thallous iodide (Fm-3m)
functional: r2SCAN
mass density: 6.28 g/cm3
E_hull (compound itself excluded from the hull): -161 meV/atom
cohesive energy: 2.43 eV per atom
measured: TlI (Cmcm): cohesive energy 425 kJ/mol (heats of formation); TlI (β): density 7.3 g/cm³

rosiaite-type lead metaantimonate, (0001) surface
functional: r2SCAN
surface energy σ: 0.42 J/m2